{"formula": "single Ru adatom on Au-substituted Cu(100) (Au in 1/4 of the top layer)", "xc": "r²SCAN+rVV10", "remark": "this method missed its lab check on metal adatoms; the adatom is metastable, as it's lower once it enters or rearranges the surface; the added element's arrangement is assumed", "Ead, free-atom reference (negative for exothermic adsorption) [eV]": -3.669}
{"formula": "isolated Co adatom on Ir(111)", "xc": "r²SCAN+rVV10", "remark": "this method missed its lab check on metal adatoms", "Ead, free-atom reference (negative for exothermic adsorption) [eV]": -4.080}
{"formula": "a single Co adatom on Ru(0001) with Al in a quarter of its top layer", "xc": "RPBE", "remark": "the same calculation in r2SCAN+rVV10 missed its lab check on metal adatoms; the added element's arrangement is assumed", "Ead, free-atom reference (negative for exothermic adsorption) [eV]": -3.503}
{"formula": "single Rh adatom on the Rh_0.75Mo_0.25 surface alloy on Rh(111) (alloyed in the top layer only)", "xc": "r²SCAN+rVV10", "remark": "this method missed its lab check on metal adatoms; the program warned about an electronic state; the slab's magnetism may be an artefact; the added element's arrangement is assumed", "Ead, free-atom reference (negative for exothermic adsorption) [eV]": -5.043}
{"formula": "isolated C adatom on Co(0001)", "xc": "RPBE", "remark": "not checked against measurements", "Ead, free-atom reference (negative for exothermic adsorption) [eV]": -6.368}
{"formula": "single Cu adatom on Ga-substituted Mo(110) (Ga in 1/4 of the top layer)", "xc": "r²SCAN+rVV10", "remark": "this method missed its lab check on metal adatoms; the added element's arrangement is assumed", "Ead, free-atom reference (negative for exothermic adsorption) [eV]": -3.554}
{"formula": "isolated Ir adatom on W(211)", "xc": "RPBE", "remark": "the same calculation in r2SCAN+rVV10 missed its lab check on metal adatoms", "Ead, free-atom reference (negative for exothermic adsorption) [eV]": -7.041}
{"formula": "Cu/Si(100)-p(2×2) (single adatom, clean surface with buckled dimers)", "xc": "rev-vdW-DF2", "remark": "the same calculation in r2SCAN+rVV10 missed its lab check on metal adatoms; the adatom is metastable, as it's lower once it enters or rearranges the surface", "Ead, free-atom reference (negative for exothermic adsorption) [eV]": -2.877}